Q: What does r²SCAN+rVV10 give for (C6H4O2)(C6I2F4) in P-1, no. 2?
A: The absolute value of eQV_zz/h at the iodine nucleus is 2122 MHz and the highest I NQR frequency is 636 MHz.

Q: What does r²SCAN give for SrPt3Zn2 in P6/mmm?
A: The 5d orbital population per Pt atom (occupied states) is 9.3, the normalized first moment of the occupied Pt 5d projected density of states about E_F is -3.15 eV, the 3d orbital population per Zn atom (occupied states) is 10 and the normalized first moment of the occupied Zn 3d projected density of states about E_F is -7.38 eV.